DFT results

LDA+U predicts that FeOCl (ferric oxychloride) (space group P2/c, #13) (-1.5% axial strain along [100] at fixed cross-section) (remark: doubtful: it includes the strain energy of another functional's geometry) has a strain energy per atom of -7.117 meV per atom.

PBE gives tetragonal lanthanum oxide chloride an electron effective mass m* of 0.89 m_0.

PBEsol predicts that Ga2AlN3 (space group Cmc21) (-2.4% biaxial strain in the (001) plane, other dimensions held) has an electron effective mass m* of 0.25 m_0.

PBEsol gives Cr2VAs2I2 (space group C2/m) a ΔH$_{f}$ of -0.02 eV per atom.